First-principles data

When the (010) Mn$_{2}$Ag$_{2}$AlS$_{6}$ surface (C2/m, No. 12) (5.1 Å film) is calculated with DFT (PBEsol), the mean distance to the nearest neighbour is 2.268 Å, the distance between the film's outermost nuclei is 3.580 Å and the shortest distance between two atoms is 2.227 Å.